Computed values

optPBE-vdW predicts that Ni3Pt5Si4 (space group I-42m) (I-42m order with 42% unlike pairs) has a theoretical energy gap of 0.00 eV.
DFT-HSE06 predicts that YLuAl₂O₆ (space group P-3m1) (with the lattice vectors of YLuSc₂O₆) has a theoretical energy gap of 4.35 eV.
DFT-HSE06 gives La3YAu4Ge4 (space group C2/m) a theoretical energy gap of 0.00 eV.
DFT-HSE06 predicts that Pb2AlBiO6 (space group Fm-3m) (remark: doubtful: two programs disagree under PBEsol) has a theoretical energy gap of 1.53 eV.
DFT-HSE06 gives Ir<sub>7</sub>Ni<sub>2</sub> (space group P-31m, trigonal) a theoretical energy gap of 0.00 eV.
HSEsol predicts that YUBi2 (space group P4/mmm) has a theoretical energy gap of 0.00 eV.
HSE06+D3 gives In<sub>2</sub>GaTeSe<sub>2</sub> (space group Cm, monoclinic) (-3% axial strain along [100] at fixed cross-section) a theoretical energy gap of 1.47 eV.
HISS gives Hf<sub>3</sub>InP (space group Cmcm, orthorhombic) (+2.4% axial strain along [010] at fixed cross-section) a theoretical energy gap of 0.00 eV.